Simulation summary

PdPtTe2Se2 (space group P3m1), S substituting for Se (next to 3 Pt), 25% S; DFT-PBE; electronic density of states near the Fermi level (within about 0.4 eV) 0.373 states/eV per atom
Al2GaP2As (space group P3m1), (11-20) surface, 7.9 Å film; HSE06+D3(BJ); calculated E<sub>g</sub> 1.94 eV
orthorhombic Sb<sub>2</sub>S<sub>2</sub>BrI (space group Pmn2<sub>1</sub>), nanosheet, 1 layer; PBEsol+D3; E<sub>vac</sub> − E<sub>VBM</sub> 5.70 eV
ZnCl2 (space group R-3m), sheet, 2 layers; HSE06@PBE; E<sub>vac</sub> − E<sub>VBM</sub> 8.89 eV
Ta2Si (space group I4/mcm), neutral N interstitial, 24-atom cell; DFT-r2SCAN; electronic density of states near the Fermi level (within about 0.4 eV) 0.507 states/eV per atom
hcp Cu, (0001) slab, 19.1 Å film; EAM (force field); surface energy per unit area 1.85 J/m^2 [measured: Cu (Fm-3m): mean surface energy = 1.72 J/m² (at melting point)]
hexagonal BN (space group P-6m2), nanosheet, 3 layers; rev-vdW-DF2 (remark: without LO-TO splitting); top zone-centre optical mode 1344 cm-1
VSn2S6 (space group C2/m), sheet, 2 layers; PBE+D3(BJ); average nearest-neighbor distance ⟨d<sub>NN</sub>⟩ 2.452 Å; thickness t measured between outermost atomic centres 8.891 Å; average interlayer distance d 5.627 Å
orthorhombic PbSe (space group Cmcm); rev-vdW-DF2; electron effective mass 0.12 m_e [measured: PbSe (Fm-3m): electron mass = 0.07 m_e (300 K)]
triclinic ordered Ge<sub>0.4</sub>Si<sub>0.6</sub> (space group P-1), Sb<sub>Ge</sub> (next to 2 Ge and 2 Si), 1 in 16; DFT-PBEsol; calculated highest occupied to lowest unoccupied eigenvalue gap 0.000 eV
BiSbSe2Br2 (space group P21/m); r2SCAN+D3(BJ); calculated largest E<sub>g</sub> near the Fermi energy 1.531 eV; calculated highest occupied to lowest unoccupied eigenvalue gap 1.531 eV
WNbSi<sub>4</sub>, (001)-cut slab, about 12 Å thick, with Ge for the outermost Si; WC; E<sub>vac</sub> − E<sub>F</sub> 4.21 eV
tetragonal ordered Ca<sub>0.5</sub>Sr<sub>0.5</sub>O<sub>2</sub> (space group I422), (100) slab, 4.9 Å film; PET-OMAD-S (machine-learned potential); surface energy per unit area 1.01 J/m^2
tetragonal FePt<sub>2</sub>Ni<sub>5</sub> (space group P4/mmm), Pd<sub>Ni</sub> (next to 8 Ni and 4 Pt), 5% Pd; DFT (LDA); electronic density of states near the Fermi level (within about 0.4 eV) 1.315 states/eV per atom; spin polarisation near the Fermi level -34.01 %; total magnetization of the cell 25.05 Bohr magnetons; maximum local spin moment 2.809 Bohr magnetons
TiVC2 (space group R-3m); PET-OMat-S (machine-learned potential); volume 9.6 Å³/atom
trigonal CdHg<sub>2</sub>Se<sub>3</sub> (space group P3m1), (11-20) slab, 6.5 Å film; DFT-PBEsol; CBM depth below vacuum 4.49 eV
monoclinic GaNbS<sub>2</sub>Se<sub>2</sub> (space group Pm); PBE+D3(BJ); ΔE<sub>f</sub> -0.67 eV/atom
BiSb (space group R3m), (11-20) surface, 11.2 Å film; LAK (remark: doubtful: it includes the strain energy of another functional's geometry); surface energy per unit area 0.37 J/m^2
ZrTiTe<sub>3</sub>Se, nanosheet; DFT (LDA); electronic density of states near the Fermi level (within about 0.4 eV) 0.383 states/eV per atom
CuPt-ordered In<sub>0.5</sub>Al<sub>0.5</sub>P (space group R3m); HSE06@PBE; calculated E<sub>g</sub> 2.13 eV [measured: In0.5Al0.5P (alloy, F-43m): smallest direct gap = 2.61 eV (film, 6e+17 carriers per cm³, p-type cladding layer in laser structure, photoreflectance)]
tetragonal Ba<sub>6</sub>SiGeO<sub>10</sub> (space group I-42m); SevenNet-0 (machine-learned potential); ΔE<sub>f</sub> -2.72 eV/atom
orthorhombic HfPtGe<sub>2</sub> (space group Pmn2<sub>1</sub>), (100) slab, 5.7 Å film; DFT-PBEsol; average nearest-neighbor distance ⟨d<sub>NN</sub>⟩ 2.591 Å; slab thickness between the outermost nuclei 4.440 Å; shortest interatomic contact 2.403 Å
delta-Ni<sub>2</sub>Si, Va<sub>Ni</sub> (q = 0) (site 1 of 2), 24-atom cell, Si-rich; DFT-PBEsol; defect formation energy 0.44 eV
orthorhombic YHfCoNi (space group Pmc2<sub>1</sub>), (010) slab, 5.1 Å film; PET-MAD-S 1.6 (machine-learned potential); surface energy per unit area 1.56 J/m^2
PtCu4 (space group R-3m), (10-11) surface, 6.8 Å film; DFT-PBEsol; average nearest-neighbor distance ⟨d<sub>NN</sub>⟩ 2.462 Å; slab thickness between the outermost nuclei 5.942 Å; shortest interatomic contact 2.428 Å
triclinic Cu<sub>2</sub>In<sub>2</sub>STe<sub>2</sub>Se (space group P1); DFT-PBE; average distance between Te and its 4 nearest neighbours 2.720 Å
rock-salt TaC (space group Fm-3m), neutral O interstitial, 32-atom cell; DFT-PBE; electronic density of states near the Fermi level (within about 0.4 eV) 0.303 states/eV per atom
Cu2GaAlO4 (space group P-3m1), neutral Cu vacancy, 32-atom cell, from the pure elements; r2SCAN+D3(BJ)-ATM (remark: doubtful: it includes the strain energy of another functional's geometry); defect formation energy 1.32 eV
alpha-cristobalite SiO2 (space group P41212), (100) surface, 5.0 Å film; DFT-PBEsol; E<sub>vac</sub> − E<sub>VBM</sub> 8.57 eV [measured: SiO2 (amorphous): ionisation energy = 9.4 eV]
NbTi3Si4 (space group Pmmm), neutral Si-on-Nb antisite, 32-atom cell, from the pure elements; DFT (LDA); defect formation energy 1.00 eV
TaMoN2 (space group P63/mmc); PET-OMAD-S (machine-learned potential); incompressibility 334 GPa
trigonal WMoS<sub>3</sub>Se (space group P3m1), Fe<sub>Mo</sub>, 1 in 4; r2SCAN+rVV10; total magnetization of the cell 2.093 Bohr magnetons; maximum local spin moment 2.455 Bohr magnetons